DFT results

Task: estimate the DFT-HSE06 result for a lithium-for-zinc substitution paired with a gallium vacancy defect in indium gallium zinc oxide in P2/m (chemically ordered alloy) (remark: the host may rearrange around Li_Zn–v_Ga(+2); Li_Zn–v_Ga can rearrange into a lower defect; another spin is within 0.1 eV).
Answer: net spin moment (charge +2) 0 μB

Task: estimate the r2SCAN+rVV10 result for the (001) surface of MgHg₄Te₅ in I4̄m2 (terminated by a half layer of Hg, with Te and Mg beneath, from the bulk band edges).
Answer: ionization potential 5.17 eV

Task: estimate the DFT-r2SCAN result for the (110) surface of yttrium orthoborate in Cmcm (O-terminated, with B and Y₂BO₅ beneath, from the bulk band edges).
Answer: ionization potential 6.44 eV

Q: What does r2SCAN+U give for Ca2MnGaO5 in Ima2?
A: The magnetic moment is 0.44 μB/atom.